Simulation summary

When Sn6Ge3PbSi2 in C2, monoclinic is calculated with PBEsol (remark: doubtful: it includes the strain energy of another functional's geometry), the E_f is 0.12 eV/atom.

We ran r2SCAN on Na3As-type rubidium arsenide and found that its E_f is -0.41 eV/atom.

When ZrTiSe2Te2 in Pm is calculated with r2SCAN (remark: doubtful: it includes the strain energy of another functional's geometry), the E_f is -1.15 eV/atom.

When a freestanding sheet of romarchite (tin monoxide) (1 ML) is calculated with PBEsol+D3(BJ) (remark: doubtful: it includes the strain energy of another functional's geometry), the E_f is -1.21 eV/atom.

We ran LDA on Sn3S4Se2 in P-3m1, trigonal (remark: doubtful: it includes the strain energy of another functional's geometry) and found that its E_f is -0.45 eV/atom.

We ran optB88-vdW on a freestanding sheet of GST124 in R3m, rhombohedral (1 ML) and found that its E_f is -0.06 eV/atom.

We ran PBEsol on OsRu3GeSn3 in P1, triclinic and found that its E_f is 0.01 eV/atom.

When TiTa2MoSi8 in Pmm2, orthorhombic is calculated with PET-MAD-S 1.6 (machine-learned potential), the E_f is -0.33 eV/atom.

When HZO in Pc, monoclinic is calculated with SevenNet-l3i5 (machine-learned potential), the E_f is -3.42 eV/atom.

When NbSSe in P-3m1 is calculated with PET-OMat-S (machine-learned potential) (remark: doubtful: it includes the strain energy of another functional's geometry), the E_f is -0.91 eV/atom.

When MgCd2Pr in Fm-3m is calculated with MACE-MPA-0 (machine-learned potential), the E_f is -0.34 eV/atom.

We ran PBE on Al2In2GaP3As2 in Pm, monoclinic (remark: doubtful: it includes the strain energy of another functional's geometry) and found that its E_f is -0.37 eV/atom.

We ran LDA on a freestanding sheet of SbGaSe2Te in Cm, monoclinic (1 ML) (remark: doubtful: it includes the strain energy of another functional's geometry) and found that its E_f is -0.25 eV/atom.

We ran PBEsol on Sr3Ti2RuO9 in P-3m1, trigonal and found that its E_f is -2.81 eV/atom.

When Mg2PdZn in P4/mmm is calculated with revPBE (remark: doubtful: it includes the strain energy of another functional's geometry), the E_f is -0.41 eV/atom.

When FeCo2NiB2 in Fmm2, orthorhombic is calculated with PBEsol, the E_f is -0.29 eV/atom.

We ran r2SCAN+D3(BJ) on a freestanding sheet of orthorhombic silver(II) fluoride (1 ML) and found that its E_f is -1.14 eV/atom.

When Ba2Sr4PbSnO2 in P-4m2, tetragonal is calculated with PBE+D3, the E_f is -1.48 eV/atom.

We ran PBEsol on RbSrCl3 in Cmcm (remark: doubtful: it includes the strain energy of another functional's geometry) and found that its E_f is -2.31 eV/atom.

We ran r2SCAN on ScBN2 in Pmc21, orthorhombic and found that its E_f is -1.19 eV/atom.

When MoReS4 in Cm, monoclinic is calculated with PET-OMAD-S (machine-learned potential) (remark: doubtful: it includes the strain energy of another functional's geometry), the E_f is -0.68 eV/atom.

We ran LDA on a freestanding sheet of bulk Janus 3R-MoSSe (1 ML) (remark: doubtful: it includes the strain energy of another functional's geometry) and found that its E_f is -0.86 eV/atom.

We ran PBE on Yb4S3O in Pm-3m, cubic and found that its E_f is -2.15 eV/atom.

We ran PET-MAD-S 1.6+D3(BJ) (machine-learned potential) on HfPtS2Se2 in Pm, monoclinic and found that its E_f is -1.02 eV/atom.